tetragonal ZrNbSi (space group I4/mmm, No. 139) | DFT-r2SCAN | crystal density 6.48 g/cm³ | formation energy with respect to competing phases 6 meV atom⁻¹ | cohesion energy 6.40 eV per atom | density of states at the Fermi energy 0.45 per eV per atom
monoclinic In2Ga (space group C2/m, No. 12) | r2SCAN+rVV10 | crystal density 7.16 g/cm³ | formation energy with respect to competing phases 72 meV atom⁻¹ | cohesion energy 2.70 eV per atom | density of states at the Fermi energy 0.40 per eV per atom
BaTb2O4 (space group Pnma) | DFT-r2SCAN | crystal density 7.81 g/cm³ | formation energy with respect to competing phases -30 meV atom⁻¹
Fe4Al3 (space group C2/m) | DFT-r2SCAN | crystal density 5.79 g/cm³ | cohesion energy 4.34 eV per atom
β-plumbous oxide (space group Pbcm, No. 57) | rev-vdW-DF2 | crystal density 9.33 g/cm³ | formation energy with respect to competing phases -188 meV atom⁻¹ [measured: density 9.6 g/cm³ (β, orthorhombic (massicot))]
tetradymite (Bi2Te2S) (space group R-3m, No. 166) | vdW-DF-cx | crystal density 7.56 g/cm³ | formation energy with respect to competing phases -13 meV atom⁻¹ [measured: density 7.332 g/cm³ (tetradymite, natural mineral)]
monoclinic SrLaMnNbO6 (space group Pc, No. 7) | r2SCAN+U | crystal density 5.90 g/cm³ | formation energy with respect to competing phases -18 meV atom⁻¹
Ca2MnSbO6 (space group P21/m) | r2SCAN+U | crystal density 4.97 g/cm³ | formation energy with respect to competing phases 14 meV atom⁻¹
triclinic LuWO4 (space group P-1, No. 2) | r2SCAN+U | crystal density 9.46 g/cm³ | formation energy with respect to competing phases 103 meV atom⁻¹
hexagonal Sr3GaN3 (space group P63/m, No. 176) | r2SCAN+rVV10 | crystal density 4.70 g/cm³ | formation energy with respect to competing phases -27 meV atom⁻¹ | cohesion energy 4.18 eV per atom [measured: density 4.616 g/cm³ (hexagonal, 235 K, X-ray density)]
tetragonal Cu2GaAlSe4 (space group I-4, No. 82) | DFT-r2SCAN | crystal density 5.17 g/cm³ | formation energy with respect to competing phases 1 meV atom⁻¹ | cohesion energy 3.71 eV per atom
orthorhombic V12CuGe3 (space group Pmmm, No. 47) | DFT-r2SCAN | crystal density 6.97 g/cm³ | formation energy with respect to competing phases 22 meV atom⁻¹ | cohesion energy 4.75 eV per atom | density of states at the Fermi energy 1.07 per eV per atom
orthorhombic BiRhTe (space group Pca21, No. 29) | r2SCAN+rVV10 | crystal density 10.45 g/cm³ | formation energy with respect to competing phases 6 meV atom⁻¹ | cohesion energy 4.06 eV per atom [measured: BiRhTe (pyrite type): density 10.61 g/cm³ (298 K, X-ray density)]
monoclinic PrY3Zn2 (space group P21/m, No. 11) | DFT-r2SCAN | crystal density 5.55 g/cm³ | formation energy with respect to competing phases 24 meV atom⁻¹ | density of states at the Fermi energy 0.43 per eV per atom
rhombohedral MgSbO3 (space group R3, No. 146), spin polarization neglected | DFT-r2SCAN | crystal density 5.49 g/cm³ | cohesion energy 4.54 eV per atom
Mg3CuGa3 (space group C2/m) | DFT-r2SCAN | crystal density 4.50 g/cm³ | formation energy with respect to competing phases 30 meV atom⁻¹ | cohesion energy 2.67 eV per atom | density of states at the Fermi energy 0.31 per eV per atom
LiBaCu4V3O13 (space group P21/m) | r2SCAN+U | crystal density 4.75 g/cm³ | formation energy with respect to competing phases 16 meV atom⁻¹
hexagonal Sc2RuAl3 (space group P63/mmc, No. 194) | DFT-r2SCAN | crystal density 4.38 g/cm³ | formation energy with respect to competing phases -57 meV atom⁻¹ | cohesion energy 4.89 eV per atom | density of states at the Fermi energy 0.64 per eV per atom
monoclinic GaV3O8 (space group Cm, No. 8) | r2SCAN+U | crystal density 4.26 g/cm³ | formation energy with respect to competing phases 32 meV atom⁻¹
orthorhombic Ca2CuSi (space group Amm2, No. 38) | DFT-r2SCAN | crystal density 2.96 g/cm³ | formation energy with respect to competing phases 61 meV atom⁻¹ | cohesion energy 3.54 eV per atom | density of states at the Fermi energy 0.47 per eV per atom
Tm3N2S (space group P-3m1) | DFT-r2SCAN | crystal density 10.07 g/cm³ | formation energy with respect to competing phases 0 meV atom⁻¹ | density of states at the Fermi energy 0.16 per eV per atom
cubic KBaCoF6 (space group F-43m, No. 216) | r2SCAN+U | crystal density 4.50 g/cm³ | formation energy with respect to competing phases -10 meV atom⁻¹
hexagonal PbTaS2 (space group P63/mmc, No. 194) | DFT-r2SCAN | crystal density 8.56 g/cm³ | formation energy with respect to competing phases -19 meV atom⁻¹ | cohesion energy 5.18 eV per atom | density of states at the Fermi energy 0.30 per eV per atom
monoclinic AgPtO2 (space group P2/m, No. 10) | DFT-r2SCAN | crystal density 10.24 g/cm³ | formation energy with respect to competing phases 23 meV atom⁻¹ | cohesion energy 4.02 eV per atom
orthorhombic Pr2Ga2Ge (space group Cmcm, No. 63) | DFT-r2SCAN | crystal density 6.84 g/cm³ | formation energy with respect to competing phases 2 meV atom⁻¹ | density of states at the Fermi energy 0.38 per eV per atom
orthorhombic La5AuIn2 (space group Pbam, No. 55) | DFT-r2SCAN | crystal density 7.25 g/cm³ | formation energy with respect to competing phases 34 meV atom⁻¹ | cohesion energy 4.05 eV per atom | density of states at the Fermi energy 1.09 per eV per atom
tetragonal ZrCoGe2 (space group P4/nmm, No. 129) | r2SCAN+rVV10 | crystal density 7.68 g/cm³ | formation energy with respect to competing phases 28 meV atom⁻¹ | cohesion energy 5.30 eV per atom | density of states at the Fermi energy 0.43 per eV per atom
cubic HfMoTc2 (space group Fm-3m, No. 225) | DFT-r2SCAN | crystal density 12.24 g/cm³ | formation energy with respect to competing phases -12 meV atom⁻¹ | cohesion energy 6.45 eV per atom | density of states at the Fermi energy 0.35 per eV per atom
Sc2CuSi3 (space group P6/mmm) | DFT-r2SCAN | crystal density 3.99 g/cm³ | formation energy with respect to competing phases 31 meV atom⁻¹ | cohesion energy 4.95 eV per atom | density of states at the Fermi energy 0.35 per eV per atom
Ac5Pt2O12 (space group C2/m) | DFT-r2SCAN | crystal density 8.92 g/cm³ | formation energy with respect to competing phases -10 meV atom⁻¹ | cohesion energy 5.99 eV per atom
monoclinic Ti2Cr2C3 (space group C2/m, No. 12), spin polarization neglected | DFT-r2SCAN | crystal density 5.36 g/cm³ | density of states at the Fermi energy 0.694 per eV per atom
trigonal Ta3W2Mo4 (space group P-3m1, No. 164) | r2SCAN+rVV10 | crystal density 14.74 g/cm³ | formation energy with respect to competing phases 32 meV atom⁻¹ | cohesion energy 7.45 eV per atom | density of states at the Fermi energy 0.40 per eV per atom